DFT results

1. K2AgAcF8 [P-1]: r2SCAN energy of formation -2.92 eV per atom
2. ilmenite-type ZnGeO3: r2SCAN electrons per atom (filled shells, Zn 3d) 9.9, band centre from the valence band top (filled shells, Zn 3d) -4.00 eV, electrons per atom (filled shells, Ge 4s) 0.6, band centre from the valence band top (filled shells, Ge 4s) -7.46 eV, electrons per atom (filled shells, Ge 4p) 0.9, band centre from the valence band top (filled shells, Ge 4p) -4.43 eV
3. Sc4Ir7Ga6 [Im-3m]: r2SCAN wavelength (dip in reflectance) 650 nm, reflectance (dip in reflectance) 39 %
4. In3Zn4MgBa2 [No. 115]: r2SCAN shear modulus 21.7 GPa, Young's modulus 55.8 GPa, Poisson ratio 0.29, density 5.88 g/cm³, hydrostatic bulk modulus 43.5 GPa, universal anisotropy index 0.38
5. RbAgPuCl6 [P-31c]: r2SCAN+U net moment 0.44 μB per atom
6. Sr2Sb2O5 [Pnma]: r2SCAN gap slope with pressure -36.0 meV/GPa, calculated gap slope with log volume 1.60 eV, calculated least direct gap slope with log volume 1.48 eV, hydrostatic bulk modulus 44.3 GPa
7. IrCdCl6 [No. 5]: r2SCAN+rVV10 plasma frequency 1.07 eV, rms Fermi velocity 1.37 ×10⁵ m/s, resistivity times mean free path 62.7 ×10⁻¹⁶ Ω m², lowest plasma frequency 0.90 eV, highest plasma frequency 1.21 eV, resistivity times mean free path along best axis 50.7 ×10⁻¹⁶ Ω m²
8. Sn2BiTe4 [No. 43]: r2SCAN+rVV10 bulk modulus 38 GPa
9. TiFeNi14 [P4/mmm]: r2SCAN calculated band gap 0.00 eV
10. Mg5Sc4Sr [No. 123]: r2SCAN mean Bader charge (Sr) 1.06 e, mean Bader charge (Sc) 0.86 e, mean Bader charge (Mg) -0.90 e
11. NpYLiS4 [No. 74]: r2SCAN+rVV10 mean electron mass 8.90 electron masses
12. Ni6Tm3Si2 [No. 229]: r2SCAN mean Bader basin volume (Tm) 15.5 Å³, mean Bader basin volume (Ni) 13.3 Å³, mean Bader basin volume (Si) 16.2 Å³
13. TiP2S6 [P42/m]: r2SCAN mean Bader charge (Ti) 1.85 e, mean Bader charge (P) 1.40 e, mean Bader charge (S) -0.78 e
14. BiLi2RbCl6 [No. 148]: r2SCAN+rVV10 volume 29.3 Å³ per atom
15. La2Fe2Ga2C [C2/m]: r2SCAN field gradient Vzz (La) -3.96 ×10²¹ V/m², field gradient's asymmetry (La) 0.65, quadrupole coupling size (La) 19.7 MHz, highest NQR line (La) 4.04 MHz, field gradient Vzz (Fe) -5.36 ×10²¹ V/m², field gradient's asymmetry (Fe) 0.56
16. C4N4S4Cl2 [No. 61]: r2SCAN+rVV10 energy of formation 0.22 eV per atom
17. PbO [No. 42]: HSE06 calculated band gap 2.71 eV [experiment: PbO (phase not stated): band gap 2.8 eV]
18. PbCrO(BO3) [Pnma]: r2SCAN+U field gradient Vzz (Pb) 29.1 ×10²¹ V/m², field gradient's asymmetry (Pb) 0.68, field gradient Vzz (Cr) -6.16 ×10²¹ V/m², field gradient's asymmetry (Cr) 0.68, quadrupole coupling size (Cr) 22.4 MHz, highest NQR line (Cr) 12.0 MHz
19. Zn3NF3 [No. 221]: r2SCAN distance to the next valence band 0.00 eV
20. Bi2NiSr [No. 129]: r2SCAN+rVV10 mean Bader charge (Sr) 1.36 e, mean Bader charge (Ni) -0.29 e, mean Bader charge (Bi) -0.54 e
21. CuPt6Sc [No. 123]: r2SCAN (remark: metallic, and in good metals electrons carry most of the heat) electronic thermal conductivity by Wiedemann Franz at 300 K 44 W/(m K), bulk over shear modulus 2.68, longitudinal sound speed 4.42 km/s, transverse sound speed 2.20 km/s, mean sound speed 2.47 km/s, Debye temperature 298 K, minimum lattice thermal conductivity 0.80 W/(m K)
22. C12H28N2O4Pd [P-1]: r2SCAN+rVV10 energy above hull 95 meV/atom, cohesive energy 4.24 eV/atom, density 1.54 g/cm³
23. FeCrV2 [No. 123]: r2SCAN permittivity at 633 nm (ε1) 9.7, permittivity at 633 nm (ε2) 26
24. ZnP2S6 [No. 15]: r2SCAN + spin-orbit coupling valence spin splitting 0.00 meV, valence spin splitting coefficient α 0.00 eV Å, conduction spin splitting 0.00 meV, conduction spin splitting coefficient α 0.00 eV Å